We ran r²SCAN ΔSCF on r²SCAN+rVV10 geometries on a surface Pt atom (bonded to 9 Pt, and to C of the adsorbate; 1.0 Å below the adsorbate-free surface's top heavy atom; one of 2 alike) beside the adsorbed product of the step RuCp2 → Ru(C5H5)* + C5H5* on Pt(111), with a quarter layer of O in fcc hollows (2×2) (coverage 0.94 per nm²) (remark: its lab check passed, but had no case like this; the program warned about the relaxation's electronic state; the product may have lower forms) and found that its Pt 4f7/2 core-level binding energy (CLBE, Fermi-level reference, aligned to one measured peak) is 71.27 eV, its Pt 4f7/2 BE shift from the substrate signal is 0.21 eV, its initial-state term of ΔE_B(Pt 4f7/2) relative to the substrate line is -0.16 eV and its Pt 4f7/2 XPS shift due to final-state effects, measured from the substrate's own peak is 0.37 eV.